First-principles data

According to EAM (force field), Ni (space group I4/mmm) has a highest zone-centre vibration of the computed cell of 335.0 cm⁻¹.
According to PBEsol, In (space group R$\bar{3}$m) (remark: doubtful: the k-mesh, or the interpolation on it, may be too coarse) has a highest zone-centre vibration of the computed cell of 137.4 cm⁻¹.
According to MACE-MPA-0 (machine-learned potential), Sn$_{3}$SiO$_{8}$ (space group Pmm2) has a highest zone-centre vibration of the computed cell of 798.3 cm⁻¹ and an energy relative to the Immm order of 19.46 meV/atom.
According to PET-OMat-S (machine-learned potential), MnPt (space group P4/mmm) (biaxially strained by +1% in the (001) plane) (remark: doubtful: it relaxed to a cell whose proportions differ from the given one's by over 8%) has a highest zone-centre vibration of the computed cell of 223.4 cm⁻¹, an energy relative to the unstrained cell of 1.135 meV/atom and a mean in-plane stress, positive in tension of 1.175 GPa.
According to PET-OMat-S (machine-learned potential), LiNiO$_{2}$ (space group Fd$\bar{3}$m) has a highest zone-centre vibration of the computed cell of 515.1 cm⁻¹ and an energy relative to the R-3m order of -0.155 meV/atom.
According to PET-OMAD-S (machine-learned potential), Cu$_{3}$PS$_{4}$ (space group Pc) has a highest zone-centre vibration of the computed cell of 452.0 cm⁻¹ and an energy relative to the Pmn21 order of 122.6 meV/atom.
According to SevenNet-0 (machine-learned potential), O6RuSnSr2 (space group P4/mcc, #124) has a highest zone-centre vibration of the computed cell of 709.6 cm⁻¹ and an energy relative to the I4/m order of -8.955 meV/atom.
According to MACE-MPA-0 (machine-learned potential), Fe (space group I4/mmm) (+2.4% biaxial strain in the (001) plane, other dimensions held) has a highest zone-centre vibration of the computed cell of 105.5 cm⁻¹.